{"compound": "Sn3Cu2Au", "space_group": "P63/mmc, hexagonal", "system": "neutral gold-on-copper antisite defect (Au_Cu), 36-atom supercell, referenced to the pure elements", "method": "SG4", "remark": "doubtful: it includes the strain energy of another functional's geometry", "formation enthalpy [eV]": -0.17}